Within HSE06 on r2SCAN+rVV10 geometries, a slab model of the tetragonal Hf₀.₅Zr₀.₅O₂ (001) surface (P42/nmc, free-standing, 6 cation layers) (indexed on a 3.6 × 3.6 × 5.2 Å cell, Hf and Zr in alternate planes, in-plane lattice relaxed, with areas as cut, bare) (remark: not checked against measurements; the film left that phase as it relaxed, and what it became depends on the search) is found to have an excess energy per surface area (mean of both faces, relative to the crystal) of 0.806 J/m², an energy relative to the bulk monoclinic (P21/c) phase of 339.3 meV per cation and a magnitude of the difference between its faces' vacuum levels of 0.00 eV.

Within r2SCAN+rVV10, a free-standing (011) film of 8 cation layers cut from polar orthorhombic (Pca21) HfO2 (polar axis c, 1×2 cell, with 3 × (OH⁻ added on the positive face and H⁺ added on the negative face) per 74 Å² cell) (remark: not checked against measurements; includes the effect of the field from its faces' net charge; it may have no barrier to the lower form; only metastable) is found to have an excess energy per surface area (mean of both faces, relative to the crystal and free H2O at 0 K) of 1.378 J/m², an energy relative to the bulk monoclinic (P21/c) phase and free H2O at 0 K of 444.1 meV per cation and an energy above the lowest structure found for this film of 31 meV per cation.